Within r²SCAN with semicore states, an In atom (bonded to 6 O at 2.12 to 2.37 Å) in amorphous In-Ga-Zn oxide (In:Ga:Zn = 2:1:2) (defect-free, quenched sample 4) (remark: such values missed their lab check, which had only other elements; a learned potential made the glass) is found to have a quadrupole coupling C_Q of ¹¹⁵In of 285 MHz.

HfO2 (polar orthorhombic, Pca2_1) with La on 6.25% of cation sites and O-site vacancies of which 1.56% of O sites are compensating and 1.56% uncompensated (zero stress, one Hf30La2O62 special quasirandom structure (SQS)) was studied in HSE (remark: not checked against measurements), where its lattice constant a equals 5.273 Å, its lattice constant b equals 5.055 Å and its lattice constant c equals 5.101 Å.

Within transition-state theory on rev-vdW-DF2//r²SCAN+rVV10, the reaction [C4H9O3P]H* + MoCl5 → [C4H9O3P]MoCl4* + HCl at a full inhibitor layer of butylphosphonic acid (bound by BuPO3H2 → PC4H10O3* + ½ H2; 5.6 per nm²), less one molecule per cell, on clean TiN (100) facet (cell footprint 1.78 nm², gas pressure set to 10 Pa) (remark: not checked against measurements; an unconfirmed saddle; each molecule is taken to wait as the bound ion; with estimated vibrations) is found to have a log10 of the reaction probability per collision (400 °C) of -7.5.

Within r²SCAN+rVV10, a surface Si atom (bonded to 4 Ni and Si, and to N of the adsorbate; level with the adsorbate-free surface's top heavy atom) beside intact adsorbed Co(CO)3(NO) on clean (010)-oriented NiSi surface (Pnma convention, b shorter than a and c) (surface coverage 0.89 nm⁻²) (remark: the thin slab distorts; the surface is metastable, as it has a lower form; partly dissociated, with a bond stretched by over 18%; a bond of the surface opens) is found to have a shortest bond length Si-Ni of 2.26 Å, a longest bond length Si-Ni of 2.37 Å, a bond length Si-Si of 2.54 Å and a bond length Si-N (to the adsorbate) of 1.83 Å.

Within r²SCAN, an O atom (bonded to 2 In and 1 Ga; to 2 In, 1 Ga and 1 Zn without the defect; 2.77 Å from the defect) at interstitial H (charge +1; as a hydroxyl; nearest metals Ga at 2.5 Å, In at 2.6 Å, In at 2.7 Å, In at 2.9 Å and Ga at 2.9 Å) in amorphous InGaZnO4 (remark: not checked against measurements; a learned potential made the glass; includes a lasting rearrangement of the glass; without the cell's charged background, about 0.2 eV higher per unit of positive charge; with the core hole its sign may differ) is found to have an initial-state O 1s binding-energy shift (relative to its element's mean in the defect-free film) of -0.11 eV and an initial-state O 1s binding-energy shift (relative to the same atom without the defect) of -0.08 eV.

Within ωB97M-V//ωB97X-D3(BJ), the gas-phase dissociative ionization e⁻ + Cu(OMe)2 → Cu(OMe) + OCH3⁺ (rearranged) + 2 e⁻ (remark: not checked against measurements; the double hybrid and the other functionals disagree) is found to have a thermochemical threshold energy at 0 K of 9.64 eV.

gaseous Sn(dmamp)2 (name: bis(1-dimethylamino-2-methyl-2-propoxo)tin) was studied in ωB97M-V//ωB97X-D3(BJ), where its Sn 5s share of the orbital emptied by vertical ionization equals 26 %, its Sn 5p share of the orbital emptied by vertical ionization equals 26 %, its O 2p share of the orbital emptied by vertical ionization equals 18 %, its N 2p share of the orbital emptied by vertical ionization equals 14 %, its C 2p share of the orbital emptied by vertical ionization equals 7 % and its root-mean-square radius of the orbital emptied by vertical ionization equals 2.2 Å.

the N dopant at the O site of amorphous In-Ga-O with cation ratio In:Ga = 3:1 (mean value over the sites) was studied in DD-PBE0 (remark: a learned potential made the glass; not checked against measurements, and a related check on crystals missed), where its transition level below conduction band (+1/-1) equals 0.79 eV and its transition level above valence band (+1/-1) equals 2.22 eV.

Within CCSD(T)//PBE0-D3(BJ), the gas-phase reaction GeMe3(OEt) → GeMe2(OEt) + Me is found to have a bond dissociation enthalpy at 298 K of 338.7 kJ/mol.

A Zn atom (bonded to 4 O; 3.90 Å from the defect) at interstitial H (charge -1; as H on metal; nearest metals Zn at 1.6 Å, Zn at 1.7 Å, In at 2.7 Å, In at 3.4 Å and Ga at 3.6 Å) in amorphous mixed oxide of indium, gallium and zinc in the atomic proportions 5:1:6 was studied in LAK on r²SCAN geometries (remark: such values missed their lab check; a learned potential made the glass; usually not the lowest form at this charge; includes a lasting rearrangement of the glass), where its quadrupole coupling C_Q of ⁶⁷Zn equals -18.7 MHz.

a neutral In atom interacting with a neutral Sn atom in vacuum (energies in the center-of-mass system, classical scattering by the repulsive branch of the lowest state identified) was studied in scalar-relativistic Hartree-Fock (remark: not checked against measurements), where its momentum-transfer cross section (at 100 eV) equals 5.52 Å², its momentum-transfer cross section (at 300 eV) equals 3.62 Å², its momentum-transfer cross section (at 1000 eV) equals 2.03 Å² and its momentum-transfer cross section (at 3000 eV) equals 1.10 Å².

Si(nPr)Cl3 adsorbed on amorphous SiO2 with 4.1 F per nm² (coverage 0.69 per nm², intact) was studied in HSE06-D3//r²SCAN+rVV10 (remark: not checked against measurements; one small patch, and a learned potential made the glass; the surface is metastable, as it has a lower form), where its adsorption energy (negative if bound) equals -0.73 eV.

Within r²SCAN, an In atom (bonded to 6 O; to 5 O without the defect; 2.18 Å from the defect) at an O vacancy (charge +2; the missing O was bonded to 4 In; nearest metals In at 2.2 Å, In at 2.2 Å, In at 2.7 Å, In at 3.4 Å and In at 3.7 Å) in amorphous In-Ga-Zn oxide (In:Ga:Zn = 4:1:1) (remark: such values missed their lab check, which had only other elements; a learned potential made the glass; includes a lasting rearrangement of the glass) is found to have a quadrupole coupling C_Q of ¹¹⁵In of 257 MHz and a field-gradient asymmetry η of 0.60.

Within RPBE on r²SCAN geometries, Ti diffusion by exchange with a vacancy in Cu (Fm-3m) (replacing copper, with a copper-site vacancy as its partner) (remark: not checked against measurements) is found to have a migration barrier (in all three dimensions) of 0.64 eV, a top of the highest hop in which the guest moves (above the lowest guest-vacancy pair) of 0.56 eV and a solute-vacancy binding energy (positive if they attract) of 0.05 eV.

An ordered monolayer of the phosphonic acid C6H7O3P (R-PO(OH)2 → RPO3H* + ½ H2, R = phenyl) on unmodified tungsten (110) (molecules packed at 4.72 per nm², 2 to a cell) was studied in rev-vdW-DF2 (remark: not checked against measurements), where its reaction energy per molecule (from the uncoated surface and the gas, negative if favourable) equals -3.21 eV, its reaction energy per area (from the uncoated surface and the gas, negative if favourable) equals -15.2 eV/nm² and its work function of the uncoated surface equals 5.06 eV.

Within r²SCAN + one-dimensional multiphonon theory with HSE06 coupling, the Rh interstitial (Rh_i) in beta-Si3N4 (P6_3/m) (M_tot = 1 μ_B at q = +2, M_tot = 2 μ_B at q = +1) (remark: other routes probably dominate; such values missed their lab check badly, and real capture can be far faster) is found to have a direct multiphonon capture cross-section at 300 K (hole capture at charge +1) of 3.1e-24 cm².

Within ωB97M-V//ωB97X-D3(BJ), gaseous Si(OMe)(OEt) (name: ethoxo(methoxo)silicon) is found to have a Si 3s share of the orbital emptied by vertical ionization of 40 %, a Si 3p share of the orbital emptied by vertical ionization of 28 %, a O 2p share of the orbital emptied by vertical ionization of 22 %, a C 2p share of the orbital emptied by vertical ionization of 4 % and a root-mean-square radius of the orbital emptied by vertical ionization of 1.6 Å.

Within r²SCAN+rVV10//rev-vdW-DF2, the F-transfer step from adsorbed MoOF2 to the Mo(111) surface, MoOF2* → MoOF* + F* (remark: the same calculation in rev-vdW-DF2 missed its lab check) is found to have an activation barrier from the adsorbed reactant of 0.32 eV.

Within optB88-vdW//rev-vdW-DF2, the reaction Ti(CH3)Cl3* → Ti(CH3)Cl2* + Cl* on Si-terminated C54-TiSi2(111) (remark: this method puts whole depositions too far uphill; a pose that displaces a surface atom is lower) is found to have a reaction energy (each species adsorbed separately) of 0.36 eV.

zb-GaN:Mg,Nb with Mg on 33.3% and Nb on 16.7% of cation sites (zero stress, one Ga24Mg16Nb8N48 special quasirandom structure (SQS)) was studied in HSE06 on r²SCAN+rVV10 geometries (remark: not checked against measurements), where its energy relative to the wurtzite phase equals 62.6 meV per formula unit.

NH2* → NH* + H* on the N-terminated ε-TaN(10-11) surface was studied in r²SCAN+rVV10//rev-vdW-DF2 (remark: not checked against measurements), where its reaction energy (each species adsorbed separately) equals -0.66 eV.

Within ωB97M-V/SMD//B3LYP-D4, the aqueous oxidation of the Si-Si bond of Si(OSiH3)3-SiH3 (a cluster model of silicon under its native oxide) by peracetic acid (3 further explicit waters, etchant at 1 mol/L, multistep oxidation) (remark: this method missed its lab check) is found to have a gas-phase electronic part of the Gibbs energy barrier at 25 °C of 46.8 kJ/mol, a continuum solvation part of the Gibbs energy barrier at 25 °C of -30.3 kJ/mol, a zero-point part of the Gibbs energy barrier at 25 °C of 2.8 kJ/mol, a thermal enthalpy part of the Gibbs energy barrier at 25 °C of -4.4 kJ/mol and an entropic (-TΔS) part of the Gibbs energy barrier at 25 °C of 70.6 kJ/mol.

Within r²SCAN, wurtzite AlN with Hf on 6.25% of the cation sites and compensating vacancies on 2.08% of the cation sites ((0001) film at -1% biaxial strain, one quasi-random Al44Hf3N48 cell) (remark: the same calculation in r2SCAN+rVV10 missed its lab check) is found to have an optical permittivity perpendicular to c of 4.36 and an optical permittivity along c of 4.58.

the reaction CoCl2* + Si* → CoCl* + SiCl* on Si-terminated CoSi2(111) was studied in RPBE//rev-vdW-DF2 (remark: this method puts whole depositions too far uphill), where its reaction energy (each species adsorbed separately) equals -0.54 eV.